crystal; space group; system; theory; remark; result
ZrNi₂Cu; I4/mmm; (100) facet, t_film = 5.7 Å; r²SCAN; -; "mean distance to the nearest neighbour 2.530 Å; distance between the film's outermost nuclei 4.113 Å; shortest distance between two atoms 2.425 Å"
MgAg2Cu; -; (100) film, about 10 Å thick ({110} on the underlying tetragonal axes); GGA-PBEsol; -; work function 4.1 eV
ordered CaPdAs₀.₇₅P₀.₂₅; Fmm2; -; r²SCAN; -; volume 21 Å³/atom
BaPd2Ge; P63/mmc; (11-20) surface, 8.8 Å film; vdW-DF3-opt1; doubtful: it includes the strain energy of another functional's geometry; surface energy 1.0 J/m2
Zr₃GeSi; Cmmm; -; DFT-LDA; doubtful: it includes the strain energy of another functional's geometry; formation energy -0.9 eV/atom
Zr₃Au; P4/mmm; Ni substitutional on Au (NiAu), 1 out of 8; GGA-PBEsol; -; density of states within about 0.4 eV of the Fermi level 0.830 states/eV per atom
NiGe2; Fm-3m; (311) surface, 8.5 Å film; DFT-LDA; -; work function 5.0 eV
V₂Ir₃Al; P4/mmm; (110) facet, t_film = 5.9 Å; r²SCAN; -; surface energy 2.9 J/m2
K₂VBr₆; -; (111) slab, approximately 12 Å thick, indexed in the ordered unit cell, with Rb on the outermost K sites; HSE12s; -; net magnetic moment 0.1 μB/atom
Sn5S6Se4; Cm; Ga substituting for Sn (next to 6 S), 1 in 10; HSE06+D3(BJ); -; substitution energy 1.0 eV
double perovskite Ba₂LuSbO₆; -; neutral Sb on the Lu site, 40 atoms per supercell; r²SCAN; -; "mean outward shift of the defect site's first shell of neighbours 0.014 Å; largest shift of a host atom 0.014 Å"
ordered W₀.₇₅Mo₀.₂₅S₀.₅Se₁.₅; P3m1; Br substitutional on S (BrS) (next to 3 Mo), dopant: Br, 25%; r2SCAN+D3(BJ); -; calculated gap between filled and empty levels 0.000 eV